Simulation summary

crystal, symmetry, case, theory, volume [A^3/atom]
Na5CuN2, "I4/mmm, tetragonal", -0.5% uniaxial strain along [001], r2SCAN, 23
Au2LiSb, "P4/mmm, tetragonal", -, PET-MAD-S 1.6 (machine-learned potential), 19
Y4AsP2Sb, Imma, Imma order with 46% unlike pairs, r2SCAN, 25
CdHg3Se3Te, Amm2, -, r2SCAN, 31